Computed values

According to VASP (PBEsol), ZnTe doped with lithium (10^17.35 cm⁻³) and sulfur (10^19.5 cm⁻³) at a growth temperature of 1000 °C and an anion share of 1 (remark: in holes, at the solubility limit) has a log10 of the maximum achievable doping in cm⁻³ of 20.47. According to our DFT code (r²SCAN), WS$_2$ (dopant: Nb, doping density: 10^18/cm³, growth: 1100 °C at anion share 0.65) (remark: in holes, at the solubility limit) has a log10 of the maximum achievable doping in cm⁻³ of 20.78.